{"compound": "N2H4 adsorbed on bare Cu(100)", "system": "coverage 0.99 per nm², intact", "method": "rev-vdW-DF2", "shortest interfacial N-Cu bond, adsorbate N to substrate Cu [Å]": 2.13}